Computed values

W (110), bare, reaction Hf(NMe2)4 → C8H23HfN4* + H* (by C-H scission; Hf(NMe2)4 = tetrakis(dimethylamido)hafnium) at a full inhibitor layer of (tert-butyl)(dimethylamino)dimethylsilane (bound by SiMe2(tBu)(NMe2) → SiC8H20N* + ½ H2; 2.0 per nm²), less one molecule per cell,, 1.48 nm² cell
functional: rev-vdW-DF2//r2SCAN+rVV10
remark: not checked against measurements; an unconfirmed saddle
transition-state energy relative to the separated reactants: -0.36 eV
E_TS − E_IS, with the adsorbed state as initial state (IS): 0.35 eV
ΔE_TS = E_TS(with inhibitor) − E_TS(without inhibitor), best site on each surface: 2.68 eV

amorphous MoO₃ with 4.1 × 10¹⁴ OH/cm² (model of Mo native oxide), reaction [C4H12NSi]* + Ru(tmm)(CO)3 → [C4H12NSi]Ru(tmm)(CO)2* + CO (Ru(tmm)(CO)3 = tricarbonyl(trimethylenemethane)ruthenium) at a full inhibitor layer of bis(dimethylamino)dimethylsilane (bound by SiMe2(NMe2)2 + H* → SiC4H12N* + C2H7N; 2.0 per nm²), 1.46 nm² cell
functional: rev-vdW-DF2//r2SCAN+rVV10
remark: not checked against measurements; an unconfirmed saddle; one patch of a glass that a learned potential made
transition-state energy relative to the separated reactants: 1.27 eV
E_TS − E_IS, with the adsorbed state as initial state (IS): 1.71 eV

hydroxylated hexagonal La2O3(0001), with 10.0 OH per nm², reaction O-H* + Ru(tmm)(CO)3 → O-Ru(CO)3(tmm·H)* (Ru(tmm)(CO)3 = tricarbonyl(trimethylenemethane)ruthenium), 1.20 nm² cell
functional: HSE06-D3(BJ)//r2SCAN+rVV10
remark: r2SCAN+rVV10 missed its lab check on barriers; the saddle may be that of another motion; the slab has a lower form; the surface has many forms, and lower ones may exist
transition-state energy relative to the separated reactants: 0.12 eV

amorphous SiO₂ surface with an OH density of 4.1 nm⁻², reaction O-H* + Ir(MeCp)(chd) → O-Ir(MeCp)(chd·H)* (Ir(MeCp)(chd) = (1,3-cyclohexadiene)(methylcyclopentadienyl)iridium) at a full inhibitor layer of (dimethylamino)trimethylsilane (bound by SiMe3(NMe2) + H* → SiC3H9* + C2H7N; 2.8 per nm²), less one molecule per cell,, 1.45 nm² cell
functional: optB88-vdW//r2SCAN+rVV10
remark: not checked against measurements; one patch of a glass that a learned potential made; the slab has a lower form
transition-state energy relative to the separated reactants: 1.30 eV
E_TS − E_IS, with the adsorbed state as initial state (IS): 2.24 eV
ΔE_TS = E_TS(with inhibitor) − E_TS(without inhibitor), best site on each surface: 1.58 eV
reaction energy before product desorption, relative to the separated reactants: 0.34 eV

clean (100) surface of TiN, reaction [C5H4N]* + Mo(CO)6 → [C5H4N]Mo(CO)5* + CO at a full inhibitor layer of pyridine (bound by pyridine → C5H4N* + ½ H2; 4.5 per nm²), 1.78 nm² cell
functional: rev-vdW-DF2//r2SCAN+rVV10
remark: not checked against measurements; from a constrained structure, not a true saddle
transition-state energy relative to the separated reactants: 5.25 eV

Cu (111), bare, reaction Mn(iPr-amd)2 → Mn(iPr-amd)* + iPr-amd* (Mn(iPr-amd)2 = bis(N,N'-diisopropylacetamidinato)manganese), 1.48 nm² cell
functional: optB88-vdW//r2SCAN+rVV10
remark: r2SCAN+rVV10 missed its lab check on barriers; from a constrained structure, not a true saddle
transition-state energy relative to the separated reactants: -1.98 eV

OH-terminated disordered RuO₂ layer on Ru(0001) at 3.8 OH/nm², modelling native ruthenium oxide, reaction O-H* + HfCp(OMe)3 → O-Hf(OMe)3* + CpH (HfCp(OMe)3 = (cyclopentadienyl)trimethoxohafnium), 1.57 nm² cell
functional: rev-vdW-DF2//r2SCAN+rVV10
remark: r2SCAN+rVV10 missed its lab check on barriers; its electronic state is in doubt; one patch of a glass that a learned potential made
transition-state energy relative to the separated reactants: -0.61 eV

Ru (0001), bare, reaction Hf(NMe2)4 → C8H23HfN4* + H* (by C-H scission; Hf(NMe2)4 = tetrakis(dimethylamido)hafnium) at a full inhibitor layer of (diethylamino)trimethylsilane (bound by SiMe3(NEt2) → SiC7H18N* + ½ H2; 1.9 per nm²), less one molecule per cell,, 1.57 nm² cell
functional: r2SCAN+rVV10
remark: not checked against measurements; an unconfirmed saddle
transition-state energy relative to the separated reactants: -2.95 eV
E_TS − E_IS, with the adsorbed state as initial state (IS): 0.43 eV
ΔE_TS = E_TS(with inhibitor) − E_TS(without inhibitor), best site on each surface: 0.62 eV

AlN(0001), with NH2 on three in four of the top Al atoms and NH3 on the rest, carrying the product of N-H* + MoO2(acac)2 → N-MoO(OH)(acac)2*, reaction MoO(OH)(acac)2* + H2 → MoHO(OH)(acac)* + Hacac, 1.00 nm² cell
functional: HSE06-D3(BJ)//r2SCAN+rVV10
remark: not checked against measurements; an unconfirmed saddle; the polar slab has an unscreened field; the precursor's own reaction is doubtful; the saddle covers only part of the step
transition-state energy relative to the separated reactants: 0.76 eV

amorphous Al₂O₃ surface with an OH density of 7.2 nm⁻², reaction O-H* + MoO2(acac)2 → O-MoO2(acac)* + Hacac (MoO2(acac)2 = bis(acetylacetonato)dioxomolybdenum) at a full inhibitor layer of bis(dimethylamino)dimethylsilane (bound by SiMe2(NMe2)2 + H* → SiC4H12N* + C2H7N; 1.8 per nm²), 1.11 nm² cell
functional: ωB97M-V//r2SCAN+rVV10
remark: not checked against measurements; a higher saddle may lie on the way; an unconfirmed saddle; one patch of a glass that a learned potential made; the slab has a lower form
transition-state energy relative to the separated reactants: -0.07 eV

wz-CoO(0001) with 5.7 bridging OH nm⁻², as a model of the native oxide on cobalt, reaction MoO2Cl2 → MoO2Cl* + Cl* at a full inhibitor layer of aniline (bound by aniline + OH* → C6H6N* + H2O; 3.6 per nm²), 1.40 nm² cell
functional: HSE06-D3(BJ)//r2SCAN+rVV10
remark: not checked against measurements; a higher saddle may lie on the way; from a constrained structure, not a true saddle
transition-state energy relative to the separated reactants: -2.08 eV
E_TS − E_IS, with the adsorbed state as initial state (IS): -0.15 eV
ΔE_TS = E_TS(with inhibitor) − E_TS(without inhibitor), best site on each surface: 0.49 eV

Mo (110), bare, reaction Mo(CO)6 → Mo(CO)5* + CO* at a full inhibitor layer of N,N-dimethylaniline (bound by PhNMe2 → C8H10N* + ½ H2; 2.0 per nm²), 1.54 nm² cell
functional: optB88-vdW//r2SCAN+rVV10
remark: not checked against measurements; from a constrained structure, not a true saddle
transition-state energy relative to the separated reactants: -0.02 eV
E_TS − E_IS, with the adsorbed state as initial state (IS): 0.69 eV
ΔE_TS = E_TS(with inhibitor) − E_TS(without inhibitor), best site on each surface: 4.30 eV

a-Ta₂O₅ (4.7 OH/nm²) bearing O-Ru(EtCp)* formed by O-H* + Ru(EtCp)(dmpd) → O-Ru(EtCp)* + Hdmpd, reaction Ru(EtCp)* + H2 → RuH* + EtCpH, 1.27 nm² cell
functional: ωB97M-V//r2SCAN+rVV10
remark: not checked against measurements; from a constrained structure, not a true saddle; one patch of a glass that a learned potential made; the precursor's own reaction is doubtful; the slab has a lower form
transition-state energy relative to the separated reactants: 0.35 eV

Si-OH/Ge-H-terminated Si₀.₅Ge₀.₅(100), every dimer having OH on its Si and H on its Ge, on alternate sides of the row, reaction MoO2Cl2 → MoOCl2(H)* + O* (in which the surface's Si-Ge bond parts, with what it took from the surface in brackets, with further changes of bonds), 1.22 nm² cell
functional: HSE06-D3(BJ)//r2SCAN+rVV10 with a ωB97M-V cluster correction
remark: r2SCAN+rVV10 missed its lab check on barriers; one random arrangement of the alloy
transition-state energy relative to the separated reactants: 0.32 eV

unpassivated (010)-oriented NiSi (Pnma axes, with b the smallest lattice constant), reaction Ru(tmm)(CO)3 → Ru(tmm)(CO)2* + CO* (Ru(tmm)(CO)3 = tricarbonyl(trimethylenemethane)ruthenium) at a full inhibitor layer of butanethiol (bound by BuSH → C4H9S* + H*; 4.4 per nm²), 1.13 nm² cell
functional: r2SCAN+rVV10
remark: not checked against measurements; the slab has a lower form
transition-state energy relative to the separated reactants: 1.71 eV
E_TS − E_IS, with the adsorbed state as initial state (IS): 2.30 eV
ΔE_TS = E_TS(with inhibitor) − E_TS(without inhibitor), best site on each surface: 3.19 eV
reaction energy before product desorption, relative to the separated reactants: 1.42 eV

clean (110) surface of NiAl, reaction Ru(EtCp)2 → C14H17Ru* + H* (by C-H scission; Ru(EtCp)2 = bis(ethylcyclopentadienyl)ruthenium) at a full inhibitor layer of butanethiol (bound by BuSH → C4H9S* + ½ H2; 6.5 per nm²), 0.92 nm² cell
functional: optB88-vdW//r2SCAN+rVV10
remark: not checked against measurements; a surface atom is drawn up, over an unknown barrier; an inhibitor lifts off the surface, over an unknown barrier; from a constrained structure, not a true saddle; includes a rearrangement of the surface; its electronic state is in doubt
transition-state energy relative to the separated reactants: 2.23 eV
ΔE_TS = E_TS(with inhibitor) − E_TS(without inhibitor), best site on each surface: 2.28 eV

Rh (111), bare, reaction MoO2Cl2 → MoO2Cl* + Cl* at a full inhibitor layer of aniline (bound by aniline → C6H6N* + ½ H2; 3.0 per nm²), less one molecule per cell,, 0.99 nm² cell
functional: rev-vdW-DF2//r2SCAN+rVV10
remark: not checked against measurements; its electronic state is in doubt; r2SCAN+rVV10's magnetism here may be an artefact
transition-state energy relative to the separated reactants: -1.34 eV
E_TS − E_IS, with the adsorbed state as initial state (IS): 0.97 eV
reaction energy before product desorption, relative to the separated reactants: -1.42 eV

amorphous HfO₂ surface with an OH density of 6.7 nm⁻², reaction O-H* + HfCp(OMe)3 → O-Hf(C5H5)(OMe)2* + MeOH (HfCp(OMe)3 = (cyclopentadienyl)trimethoxohafnium) at a full inhibitor layer of butanethiol (bound by BuSH + OH* → C4H9S* + H2O; 3.3 per nm²), 1.19 nm² cell
functional: rev-vdW-DF2//r2SCAN+rVV10
remark: not checked against measurements; a surface atom is drawn up, over an unknown barrier; an unconfirmed saddle; one patch of a glass that a learned potential made
transition-state energy relative to the separated reactants: 0.40 eV
E_TS − E_IS, with the adsorbed state as initial state (IS): 1.04 eV
ΔE_TS = E_TS(with inhibitor) − E_TS(without inhibitor), best site on each surface: 1.90 eV

amorphous WO₃ with 4.1 × 10¹⁴ OH/cm² (model of W native oxide), reaction Ru(tmm)(CO)3 → Ru(tmm)(CO)2* + CO (Ru(tmm)(CO)3 = tricarbonyl(trimethylenemethane)ruthenium) at a full inhibitor layer of 3-hexyne (bound by hexyne + H* → C6H11*; 2.7 per nm²), 1.46 nm² cell
functional: rev-vdW-DF2//r2SCAN+rVV10
remark: not checked against measurements; from a constrained structure, not a true saddle; one patch of a glass that a learned potential made
transition-state energy relative to the separated reactants: 1.80 eV
E_TS − E_IS, with the adsorbed state as initial state (IS): 2.37 eV
ΔE_TS = E_TS(with inhibitor) − E_TS(without inhibitor), best site on each surface: 0.73 eV

clean (100) surface of TiC, reaction [C4H9S]* + Ru(EtCp)2 → EtCp* + [C4H9S]Ru(EtCp) (Ru(EtCp)2 = bis(ethylcyclopentadienyl)ruthenium) at a full inhibitor layer of butanethiol (bound by BuSH → C4H9S* + H*; 2.5 per nm²), 1.21 nm² cell
functional: rev-vdW-DF2//r2SCAN+rVV10
remark: not checked against measurements; from a constrained structure, not a true saddle
transition-state energy relative to the separated reactants: 2.45 eV
E_TS − E_IS, with the adsorbed state as initial state (IS): 3.38 eV

Ir (111), bare, reaction [C4H9S]* + MoO2Cl2 → Cl* + [C4H9S]MoO2Cl at a full inhibitor layer of butanethiol (bound by BuSH → C4H9S* + ½ H2; 5.7 per nm²), 1.59 nm² cell
functional: r2SCAN+rVV10
remark: not checked against measurements; from a constrained structure, not a true saddle; the top may be a constrained point on the way into the layer
transition-state energy relative to the separated reactants: 1.47 eV